Calculated properties

crystal; symmetry; theory; remark; configurational energy (I-4 ordering taken as zero) [meV/atom]
InGaAl2N4; Ama2; GGA-PBE; -; 3.330
Ag2GaAlS4; Ama2; GGA-PBEsol; doubtful: it includes the strain energy of another functional's geometry; 87.39
Be2SnSiN4; Aem2; vdW-DF; doubtful: it includes the strain energy of another functional's geometry; 45.62
Hg2GeSe4; Fmm2; GGA-PBE; doubtful: it includes the strain energy of another functional's geometry; 4.898
Ag2ZnSiSe4; P1; WC; doubtful: it includes the strain energy of another functional's geometry; 36.78
LiCuGa2S4; Aem2; PBE0; doubtful: it includes the strain energy of another functional's geometry; 49.72
In2YAlN4; Fmm2; HSEsol; doubtful: it includes the strain energy of another functional's geometry; -17.21
AgCuIn2Se4; Fmm2; GGA-PBEsol; -; 1.015
ZnGa2S4; Aem2; PBE+D4; -; 13.03
AuGaGeTe4; Ama2; GGA-PBEsol; doubtful: it includes the strain energy of another functional's geometry; 75.86
CdIn2Te4; P1; LDA; doubtful: it includes the strain energy of another functional's geometry; 10.74
In2GaAlN4; Ama2; GFN1-xTB (tight binding); -; 24.36
Sn2Ge5Si; Fmm2; PBE+D3; -; 20.18
Cu2ZnSnSe4; Fmm2; PET-OMat-S (machine-learned potential); -; 1.335
NaLiGa2Te4; I-42m; GGA-PBEsol; -; 41.80
Ag2InAlSe4; Ama2; PBE+D3(BJ); doubtful: it includes the strain energy of another functional's geometry; 44.42
ZnIn2Se4; Fmm2; PBEsol+U; doubtful: it includes the strain energy of another functional's geometry; 1.507
ZnIn2S4; Aem2; r²SCAN; -; 11.85
Mg2SnSiN4; I-42m; SCAN; doubtful: it includes the strain energy of another functional's geometry; 24.55
Ag2CdGeSe4; P1; AM05; doubtful: it includes the strain energy of another functional's geometry; 8.886
CdSc2S4; Ama2; GGA-PBE; doubtful: it includes the strain energy of another functional's geometry; -37.09
BaSrZrTiO6; P42/m; B3LYP; doubtful: it includes the strain energy of another functional's geometry; -1.960
CuAlSiSe4; Ama2; r²SCAN; doubtful: it includes the strain energy of another functional's geometry; 151.5
HgIn2Te4; Aem2; HSE; doubtful: it includes the strain energy of another functional's geometry; 9.782
InBiGaAlSb4; Aem2; LDA; doubtful: it includes the strain energy of another functional's geometry; -0.483
CdIn2S4; Fmm2; GGA-PBEsol; -; 1.698
BaSrTiSnO6; P4/nmm; rigid-ion Morse (force field); doubtful: the cells may differ in a second way, such as a distortion that only some of them made, so their differences needn't come from the stated change; -4.159
SrCaZrTiO6; P42/m; GGA-PBE; -; 5.543
LaBiScAlO6; P4/n; GGA-PBEsol; -; 3.826
MgAg2SiS4; Aem2; optB88-vdW; doubtful: it includes the strain energy of another functional's geometry; 9.649
MgAg2SiTe4; Fmm2; GGA-PBEsol; -; 5.832
Ag2MgGeS4; Fmm2; HSE; doubtful: it includes the strain energy of another functional's geometry; 18.63